DFT results

1. MnV2O6 (Pbcn): r2SCAN+U net magnetic moment 0.56 μB/atom
2. RaPtBi (P-6m2): r2SCAN+rVV10 net magnetic moment 0.00 μB/atom
3. In6Ga (P2_1/c): r²SCAN net magnetic moment 0.00 μB/atom
4. BaY2(O2)F6 (C2/m): r2SCAN+rVV10 net magnetic moment 0.00 μB/atom
5. Pb2Bi2O7 (Ima2): r²SCAN net magnetic moment 0.00 μB/atom
6. KBa3Bi2In2O12 (R-3m): r²SCAN (remark: the magnetic order is undecided) net magnetic moment 0.05 μB/atom
7. Y2GaP (Cmcm): r²SCAN net magnetic moment 0.00 μB/atom
8. InGa3O6 (Cm): HSE net magnetic moment 0.00 μB/atom